DFT results

Q: What does a collision-limit estimate on ωB97M(2)//PBE0-D3(BJ) with Lindemann falloff give for the gas-phase reaction AlH3(N(CH3)3) → AlH2(N(CH3)3) + H (remark: not checked against measurements)?
A: The upper bound on the rate constant as log10(k/s⁻¹), 300 °C, 100 Pa N2 is -16.8.

Q: What does a collision-limit estimate on ωB97M-V//PBE0-D3(BJ) with Lindemann falloff give for the gas-phase reaction Ti(N(CH3)2)2Cl2 → Ti(N(CH3)2)Cl2 + N(CH3)2 (remark: not checked against measurements; unsure, as CCSD(T) disagrees)?
A: The upper bound on the rate constant as log10(k/s⁻¹), 300 °C, 100 Pa N2 is -7.0.